DFT results

P vacancy with added O near the interface of Al2O3 on In-terminated InP(001), 2.0 Å deep in InP, from interface 1 at its cation-terminated top (001) face bordering Al2O3 by r²SCAN (remark: one site in one model; shallow levels aren't counted; includes a wider rearrangement of the stack) -> stable charge with the Fermi level at the VBM of InP 1 e, stable charge with the Fermi level at the CBM of InP -1 e